Crystal; Symmetry; System; Functional; Remark; Result
molybdenum; Im-3m; (100) cleavage through a layer of substitutional La on Mo sites, lanthanum sheet concentration 2.52/nm², equivalent to 1 in every 4 primitive planar cells, neutral supercell, split at an interlayer distance of 1.58 Å; r2SCAN meta-GGA; r2SCAN probably overstates the clean faces' magnetism; "traction (at a rigid opening of 0.25 Å) 24.3 GPa; traction (at a rigid opening of 0.45 Å) 31.1 GPa; traction (at a rigid opening of 0.65 Å) 32.7 GPa; traction (at a rigid opening of 0.9 Å) 30.5 GPa; traction (at a rigid opening of 1.4 Å) 22.0 GPa; traction (at a rigid opening of 2.2 Å) 11.0 GPa"
magnesium aluminum oxide; Fd-3m; cleavage along the (100) plane, spinel structure, cut between atomic planes 0.90 Å apart, O outermost on one side and Mg on the other; r2SCAN meta-GGA; -; "traction (at a rigid opening of 1.4 Å) 19.2 GPa; traction (at a rigid opening of 1.9 Å) 13.5 GPa; traction (at a rigid opening of 2.6 Å) 7.59 GPa; traction (at a rigid opening of 3.6 Å) 1.72 GPa"
cobalt metal; P63/mmc; cleavage along the (11-20) plane, interlayer spacing 1.23 Å at the cleavage plane; DFT (PBEsol); -; "traction (at a rigid opening of 0.15 Å) 20.6 GPa; traction (at a rigid opening of 0.3 Å) 31.8 GPa; traction (at a rigid opening of 0.45 Å) 36.8 GPa; traction (at a rigid opening of 0.56 Å) 37.7 GPa; traction (at a rigid opening of 0.6 Å) 37.6 GPa; traction (at a rigid opening of 0.8 Å) 34.4 GPa"
hafnium(IV) selenide; P-3m1; cleavage along the (10-10) plane, 1T, cut between planes spaced 1.08 Å apart, Se on both fracture faces; r2SCAN+rVV10; -; "traction (at a rigid opening of 0.15 Å) 7.47 GPa; traction (at a rigid opening of 0.3 Å) 11.6 GPa; traction (at a rigid opening of 0.45 Å) 13.5 GPa; traction (at a rigid opening of 0.56 Å) 13.8 GPa; traction (at a rigid opening of 0.6 Å) 13.8 GPa; traction (at a rigid opening of 0.8 Å) 12.7 GPa"